DFT results

V_O near the SiO₂/4H-SiC(11̄00) interface, 2.0 Å into the amorphous SiO2 from interface 1, at a site bonded to 2 Si
functional: HSE06 hybrid DFT
remark: one site in one model; one charge is only metastable; a nearby site is lower; a lower state of another sort isn't counted; the carrier is trapped on other atoms nearby; this method missed its lab check
0/-1 trap level above the valence band edge of 4H-SiC: 3.54 eV
thermodynamic charge-transition level ε(0/-1) below the conduction-band minimum of 4H-SiC: -0.41 eV
Et − Ev (0/-1), a-SiO₂: 5.74 eV
trap depth below the conduction band of amorphous SiO₂, 0/-1 transition: 1.73 eV
-1/-2 trap level above the valence band edge of 4H-SiC: 4.30 eV
thermodynamic charge-transition level ε(-1/-2) below the conduction-band minimum of 4H-SiC: -1.16 eV